First-principles data

When the Ta-Nb-W compound TaNbW2 (F-43m) is calculated with r2SCAN, the volume is 16.8 Å³ per atom.

When Pt4Sb3As (P-6m2) is calculated with r2SCAN, the volume is 20.2 Å³ per atom.

We ran r2SCAN on Pd6Ba2SiAs (R-3m) and found that its volume is 21.3 Å³ per atom.

When Sr2Pd6GaGe (C2/m) is calculated with r2SCAN, the volume is 20.8 Å³ per atom.

We ran r2SCAN on the cerium nickel rhodium silicide CeNiRhSi2 (P4/nmm) and found that its volume is 16.0 Å³ per atom.

When the potassium silver lead bromide K2AgPbBr6 (P2_1/c) is calculated with r2SCAN+rVV10, the volume is 31.7 Å³ per atom.

We ran r2SCAN+rVV10 on In4I3Cl (Cmmm) and found that its volume is 38.3 Å³ per atom.

When the Nb-Ru-Rh-Zn compound NbRuRhZn (F-43m) is calculated with r2SCAN, the volume is 14.5 Å³ per atom.

We ran r2SCAN+rVV10 on C16H13Cl (P-1) and found that its volume is 9.7 Å³ per atom.

We ran r2SCAN+rVV10 on C22H16CoN14S2 (P-1) and found that its volume is 10.3 Å³ per atom.

We ran r2SCAN on the lutetium bismuth cadmium oxide LuBiCd2O6 (R-3) and found that its volume is 13.6 Å³ per atom.

When the strontium rhodium phosphide SrRh3P2 (C2/m) is calculated with r2SCAN, the volume is 16.1 Å³ per atom.